First-principles data

With PBEsol, we obtain for lutetium gallium aluminum oxide (Lu2GaAlO6) (C2/m) an average distance from the Lu site to its first coordination shell of 2.211 Å.
Calculations on TaLu2PO8 (Cm) with PBE yield an average distance from the Lu site to its first coordination shell of 2.341 Å.
Calculations on LuAlO3 (LuAP) (Cm) with r2SCAN yield an average distance from the Lu site to its first coordination shell of 2.192 Å.